Simulation summary

formula & symmetry & system & theory & result \\
\hline
Ni$_{2}$SeS$_{3}$ & P$\bar{3}$m1, no. 164 & 2D sheet, 2 monolayers & HISS & D(E) averaged from about 0.2 eV below to about 0.2 eV above E$_{F}$ 0.271 states/eV per atom \\
TiVGe (0 0 1) surface & P4/nmm, no. 129 & t$_{film}$ = 14.0 Å & r²SCAN+D3(BJ) & D(E) averaged from about 0.2 eV below to about 0.2 eV above E$_{F}$ 0.717 states/eV per atom; near-E$_{F}$ spin polarization 35.29 %; maximum spin magnetic moment on a single atom 0.853 μ_B \\
4Hc-tantalum(IV) selenide & - & - & HSE06+D3(BJ) & D(E) averaged from about 0.4 eV below to about 0.4 eV above E$_{F}$ 0.550 states/eV per atom \\
Cu$_{2}$CrS$_{4}$ & I$\bar{4}$2m, no. 121 & - & HSE12s & calculated VBM–CBM gap 1.27 eV \\
Zr$_{2}$Sn & I4/mcm, no. 140 & neutral missing Sn atom, 24-atom supercell & r²SCAN+SOC & D(E) averaged from about 0.4 eV below to about 0.4 eV above E$_{F}$ 0.641 states/eV per atom \\
Sc$_{3}$Ru$_{2}$Ir & P$\bar{3}$m1, no. 164 & - & vdW-DF & D(E) averaged from about 0.4 eV below to about 0.4 eV above E$_{F}$ 0.609 states/eV per atom \\
YCoIn5 & P4/mmm & neutral In-on-Y antisite, 28-atom cell & DFT (r2SCAN) & average outward relaxation of the first-neighbor shell around the defect -0.011 Å; greatest distance moved by any host atom 0.090 Å \\
InYAl2N4 & P3m1 & under +3% of biaxial strain in the (0001) plane (on the ordered crystal's own axes) & TASK & calculated width of the largest electronic gap close to E$_{F}$ 2.396 eV; calculated energy gap between occupied and unoccupied states 2.396 eV \\